First-principles data

Within r²SCAN, a LaTiSbO6(11-22) slab in P312 is found to have a surface energy of 1.04 J m⁻².

Within r²SCAN, a Cr3Si4(001) slab in I4/mmm (non-spin-polarized) is found to have a surface energy of 2.52 J m⁻².

a calcium titanate(11-20) slab in R-3 was studied in r²SCAN, where its surface energy equals 0.97 J m⁻².

a Mn3RuAl4(100) slab in Pmma was studied in r²SCAN, where its surface energy equals 1.77 J m⁻².

The (210) surface of MgSc2S4 in Fd-3m was studied in r²SCAN, where its surface energy equals 0.82 J m⁻².

Within r2SCAN+rVV10, a Sr8P5F(1-10) slab in P1 (remark: may be polar) is found to have a surface energy of 0.71 J m⁻².

Within r²SCAN, the (11-21) surface of BaAg5 in P6/mmm is found to have a surface energy of 0.69 J m⁻².

Within r²SCAN, a ScIn3S6(0001) slab in R3 is found to have a surface energy of 0.27 J m⁻².

a ScTi8Nb8Sb7O48(10-1) slab in P1 was studied in r²SCAN, where its surface energy equals 0.91 J m⁻².

The (11-1) surface of VTe2I2 in C2/m was studied in r2SCAN+D4, where its surface energy equals 0.12 J m⁻².

The (100) surface of Ga2Sn2O7 in C2/c was studied in r²SCAN, where its surface energy equals 1.06 J m⁻².

a Sr2MnZn2As2O2(103) slab in I4/mmm was studied in r²SCAN, where its surface energy equals 0.75 J m⁻².

Within r²SCAN, a Na2ZnSiS4(101) slab in I-4 is found to have a surface energy of 0.43 J m⁻².

a Pd3Cu3Ga2(001) slab in Pmmm was studied in r²SCAN, where its surface energy equals 1.57 J m⁻².

Within r²SCAN, an Ag16Cu8PtO4(PO4)7(10-1) slab in P1 (remark: may be polar) is found to have a surface energy of 0.45 J m⁻².

a Mg2Be17(21-31) slab in R-3m was studied in r2SCAN+rVV10, where its surface energy equals 1.98 J m⁻².

Within r²SCAN, a MnCo5Ga4(0001) slab in R-3m is found to have a surface energy of 1.62 J m⁻².

a Sc3IrO(130) slab in Cmcm was studied in r2SCAN+rVV10, where its surface energy equals 1.49 J m⁻².

Within r2SCAN+rVV10, a BaAu2As4(012) slab in Fddd is found to have a surface energy of 0.70 J m⁻².

Within r²SCAN, a Zr2N(301) slab in P42/mnm is found to have a surface energy of 2.21 J m⁻².

a La4Sn5Si2(001) slab in P2/m was studied in r²SCAN (remark: perhaps lowered by a distortion), where its surface energy equals 0.65 J m⁻².

a La5Si4(103) slab in P41212 was studied in r²SCAN, where its surface energy equals 0.96 J m⁻².

a Mn2Ru3Al4(10-12) slab in P-3m1 was studied in r²SCAN, where its surface energy equals 1.97 J m⁻².

a Ti5Ge4(021) slab in Pnma was studied in r²SCAN, where its surface energy equals 1.85 J m⁻².